DFT results

At the transition-state theory on HSE06-D3(BJ)//r²SCAN+rVV10 with a ωB97M-V cluster correction level, the etch step (*O)SiF3 + HF(g) → *OH + SiF4(g) (HF breaking the last Si-O back bond, with a neighbouring group of the surface as the proton's relay; once the site has reacted with 2 HF) on a-SiO2 with a free-OH surface coverage of 1.4 groups/nm² (at the Si atom initially coordinated to three F at 1.56, 1.57 and 1.58 Å and one O at 1.59 Å, breaking the 1.59 Å bond, 1.45 nm² supercell) (remark: r2SCAN+rVV10 missed its lab check on barriers; a lower path may exist; one patch of a glass that a learned potential made; one site of one small amorphous model; the surface is metastable, as it has a lower form) shows a log10 of the forward rate per vacant site (s⁻¹) from the gas at a reactant partial pressure of 1 Torr and 25 °C of -24.6, a log10 of the forward rate per vacant site (s⁻¹) from the gas at a reactant partial pressure of 1 Torr and 250 °C of -13.1, a log10 of the forward rate per vacant site (s⁻¹) from the gas at a reactant partial pressure of 1 Torr and 600 °C of -6.9, a log10 of the forward rate constant (s⁻¹) at 25 °C, starting from the adsorbed reactant of -20.9, a log10 of the forward rate constant (s⁻¹) at 250 °C, starting from the adsorbed reactant of -6.8 and a log10 of the forward rate constant (s⁻¹) at 600 °C, starting from the adsorbed reactant of 0.7.

According to transition-state theory on ωB97M-V//r²SCAN+rVV10 with a CCSD(T) cluster correction, the etch step (*Si)SiF3 + HF(g) → *SiH + SiF4(g) (HF breaking the last Si-Si back bond; once the site has reacted with 2 F2) on Si(111), with one F on each top Si atom (1.15 nm² cell) (remark: r2SCAN+rVV10 missed its lab check on barriers; a lower path may exist; an adsorbed atom starts beneath the surface) has a base-10 logarithm of the forward rate per unoccupied site in s⁻¹, from the gas at 1 Torr, 25 °C of -24.3, a base-10 logarithm of the forward rate per unoccupied site in s⁻¹, from the gas at 1 Torr, 250 °C of -12.7, a base-10 logarithm of the forward rate per unoccupied site in s⁻¹, from the gas at 1 Torr, 600 °C of -6.5, a base-10 logarithm of the forward rate constant in s⁻¹ at 25 °C, with the adsorbed state as the initial state of -17.4 and a base-10 logarithm of the forward rate constant in s⁻¹ at 250 °C, with the adsorbed state as the initial state of -4.6.

According to transition-state theory on RPBE//r²SCAN+rVV10, the reaction Si3H8(g) → SiH(SiH3)2* + H* (dissociative adsorption; SiH(SiH3)2 goes to the Ge atom and H to the Si atom) at neighbouring atoms of two dimers in one row (bare Si and bare Ge) on 2×1-reconstructed clean Si(001) (2.36 nm² simulation cell) (remark: r2SCAN+rVV10 missed its lab check on barriers; a state with two lone dangling bonds may have a lower, spin-polarized form) has a log10 of the rate in s⁻¹ per unoccupied site for gas-phase reactant at 1 Torr crossing the barrier at 400 °C of -3.9, a log10 of the rate in s⁻¹ per unoccupied site for gas-phase reactant at 1 Torr crossing the barrier at 600 °C of -2.8, a log10 of the rate in s⁻¹ per unoccupied site for gas-phase reactant at 1 Torr crossing the barrier at 800 °C of -2.1 and a log10 of the rate in s⁻¹ per unoccupied site for gas-phase reactant at 1 Torr crossing the barrier at 1000 °C of -1.6.

According to transition-state theory on HSE06-D3(BJ)//r²SCAN+rVV10, the reaction PH3(g) → PH2* + H* (dissociative adsorption) at the two atoms of one dimer (bare Ge and bare Ge) on clean Ge(001)-2×1, strained by −1.5% in its plane (2.48 nm² cell) (remark: r2SCAN+rVV10 missed its lab check on barriers) has a log10 of the rate in s⁻¹ per unoccupied site for gas-phase reactant at 1 Torr crossing the barrier at 300 °C of 3.2, a log10 of the rate in s⁻¹ per unoccupied site for gas-phase reactant at 1 Torr crossing the barrier at 400 °C of 3.1, a log10 of the rate in s⁻¹ per unoccupied site for gas-phase reactant at 1 Torr crossing the barrier at 500 °C of 3.0, a base-10 logarithm of the rate constant (s⁻¹) at 300 °C, with the adsorbed state as the initial state of 4.2, a base-10 logarithm of the rate constant (s⁻¹) at 400 °C, with the adsorbed state as the initial state of 5.4 and a base-10 logarithm of the rate constant (s⁻¹) at 500 °C, with the adsorbed state as the initial state of 6.3.